{"compound": "C15 ScCo2", "method": "optB86b-vdW", "magnetic moment [Bohr magnetons per atom]": 0.04}
{"compound": "Sr3Fe3Si2NbO14", "space_group": "P321", "system": "two-up, one-down spin sequence", "method": "r2SCAN", "magnetic moment [Bohr magnetons per atom]": 0.22}